Computed values

Cr2Pd2C [R-3m], (10-11) surface, 7.2 Å film by MACE-MPA-0 (machine-learned potential) => surface formation energy 1.79 J m-2
Sr2PdZn [R3m] by r²SCAN => atomic volume 33.5 Å³ per atom
CoPtAl$_2$ [No. 4] by HSEsol => net spin moment 0.27 μB/atom
Al7P4As3 [P1], neutral P interstitial, 28-atom cell by optB88-vdW (remark: doubtful: the moment doesn't fit the electron count, so bands are partly filled on this k-mesh) => computed largest gap near E$_F$ 0.698 eV, computed HOMO-LUMO energy gap ΔE$_{HL}$ 0.000 eV
(0 0 1) CaNiSi$_2$ surface [No. 63], t$_{film}$ = 3.9 Å by r²SCAN => work function Φ 3.67 eV
(1 0 1) BaCo$_2$Si$_2$ surface [No. 139], t$_{film}$ = 11.1 Å by GGA-PBEsol => electronic DOS in a window of about ±0.2 eV centered on the Fermi energy 0.518 states/eV per atom
Zr3NbC2N2 [R-3m], (11-20) surface, 4.8 Å film by GGA-PBEsol => work function Φ 3.35 eV
VNi$_6$Si [No. 123], platinum atom occupying a nickel lattice site (Pt$_\text{Ni}$) (next to 8 Ni and 4 Si), dopant: Pt, 8.33% by WC (remark: doubtful: the average over energy may be far from the value at the Fermi level itself, and can even change the other way) => electronic DOS in a window of about ±0.4 eV centered on the Fermi energy 0.854 states/eV per atom
CoAu$_3$Cu$_2$Sn$_6$ [No. 12] by PET-OMat-S (machine-learned potential) (remark: without LO-TO splitting) => highest Γ-point phonon frequency 229 cm^-1
ScPdIn2 [Cmcm], (001) surface, 3.6 Å film by LDA => work function Φ 3.84 eV
Zr$_5$GaSn$_2$ [No. 15], neutral zirconium-on-tin antisite defect (Zr$_\text{Sn}$), 32-atom host supercell by r²SCAN => electronic DOS in a window of about ±0.4 eV centered on the Fermi energy 0.875 states/eV per atom
FeCo$_2$Al$_8$ [No. 71] by GGA-PBEsol (remark: not the ground state) => electronic DOS in a window of about ±0.4 eV centered on the Fermi energy 0.327 states/eV per atom, electron spin polarization in an energy window around E$_F$ -1.52 %, largest single-site spin moment (m$_{max}$) 0.810 μB